Formula & Symmetry & Case & Method & Result \\
\hline
SnCr₃Ge₂ & P6/mmm & - & vdW-DF-C09 & D(E) averaged from about 0.2 eV below to about 0.2 eV above E_F 0.907 states/eV per atom \\
tungsten diphosphide (WP₂) & Immm & at the lattice parameters of TaP₂ & r2SCAN+rVV10 & D(E) averaged from about 0.2 eV below to about 0.2 eV above E_F 0.525 states/eV per atom \\
D022 Ni₃Ta & I4/mmm & (100) plane strained biaxially by +1.2% & HSE06 hybrid DFT & D(E) averaged from about 0.2 eV below to about 0.2 eV above E_F 0.259 states/eV per atom; Fermi velocity averaged over the Fermi surface 6.348 10⁵ m/s; strain energy per atom 3.226 meV atom⁻¹; mean in-plane stress (negative in compression) 3.436 GPa \\
Cu2Sn & P4/nmm & - & r2SCAN+SOC & D(E) averaged from about 0.2 eV below to about 0.2 eV above E_F 0.310 states/eV per atom \\